Simulation summary

With DFT-PBEsol, we obtain for Ag₇In₅ [Imm2, #44] (uniaxial strain ε = +1.6% along [100]) an electronic DOS in a window of about ±0.4 eV centered on the Fermi energy of 0.262 states/eV per atom and a stress along the uniaxial loading direction (positive for tension) of 1.075 GPa. With TPSS, we obtain for cuprite (Cu₂O) a calculated min. direct gap of 0.444 eV. When it is measured, the band gap is 2.1 eV (cuprite).